DFT results

compound; space group; case; observed; theory; remark; work function [eV]
TiAg; -; (101) film, about 14 Å thick; -; DFT-r2SCAN; -; 4.12
rhombohedral rubidium sodium gold antimonide Rb3Na2AuSb2(10-10) slab; R-3m; 8.3 Å thick film; -; DFT-HSE06; -; 2.59
Heusler TaNi2Ga(1 1 0) slab; -; 4.2 Å thick film; -; DFT-r2SCAN; -; 4.75
tetragonal intermetallic TaCo4Al3(1 0 0) slab; I4/mmm; 6.1 Å thick film; -; r2SCAN+rVV10; -; 4.72
orthorhombic zinc vanadium oxide ZnVO3(0 0 1) slab; Pnma; 5.0 Å thick film; -; AM05; -; 4.17
ScHfIrCo; F-43m; (110) surface, 6.7 Å film; -; BEEF-vdW; -; 4.25
tetragonal intermetallic BaPdCuGa2(1 1 0) slab; P4/nmm; 8.7 Å thick film; -; DFT (LDA); -; 3.05
orthorhombic intermetallic W2Pt3Pd(1 1 0) slab; Pmm2; 9.0 Å thick film; -; DFT-PBEsol; -; 5.33
SrMg2Ag4; I4/mmm; (100) surface, 10.7 Å film; -; HISS; -; 3.80
tetragonal tantalum tungsten titanium carbide Ta2WTiC4(1 0 0) slab; I-4m2; 4.4 Å thick film; -; DFT-HSE06; doubtful; 3.22
trigonal intermetallic Fe2Al(0001) slab; P-3m1; 10.2 Å thick film; -; DFT-r2SCAN; -; 3.86
intermetallic CaPd2Sn; -; (001)-oriented film, ~11 Å thick, indexed on the ordered crystal's axes, outermost Ca replaced by Sr; -; DFT (LDA); -; 2.67
TiTa; Cmmm; (100) surface, 9.3 Å film; -; r2SCAN+SOC; doubtful: the cells may differ in a second way, such as a distortion that only some of them made, so their differences needn't come from the stated change; 4.56
BaIr4In6; -; (001) film, about 10 Å thick (on the ordered crystal's own axes), with Ga for the outermost In; -; DFT-PBEsol; -; 3.96
tetragonal intermetallic HfPt8(1 0 0) slab; I4/mmm; 12.6 Å thick film; -; DFT-r2SCAN; -; 5.26
Mn2Fe5Al; I4/mmm; (100) surface, 3.9 Å film; -; DFT-PBEsol; doubtful; 4.84
tetragonal intermetallic Mg2Rh3In(1 1 0) slab; P4/mmm; 8.9 Å thick film; -; SCAN+rVV10; -; 4.50
monoclinic tantalum vanadium carbide Ta3V2C5(1 0 0) slab; C2/m; 17.7 Å thick film; -; DFT-HSE06; -; 4.19
CoPtCu; I4mm; (100) surface, 4.0 Å film; -; DFT-PBEsol; -; 4.91
rhombohedral palladium gold silicide Pd2AuSi4(11-20) slab; R-3m; 9.7 Å thick film; -; rev-vdW-DF2; -; 4.72
rhombohedral Ni (nickel); R-3m; (10-11) slab, 10.5 Å thick film; Ni (Fm-3m): work function 5.03 eV (Richardson plot, bulk metal, thermionic emission); DFT-r2SCAN; -; 4.75
rhombohedral Y4SeS2(10-11) slab; R-3m; 13.3 Å thick film; -; DFT-PBEsol; -; 3.53
tetragonal intermetallic CoCu3Al(1 1 0) slab; I4mm; 7.5 Å thick film; -; DFT-PBEsol; -; 4.65
TiVCoAl; F-43m; (110) surface, 6.3 Å film; -; DFT-r2SCAN; doubtful; 4.38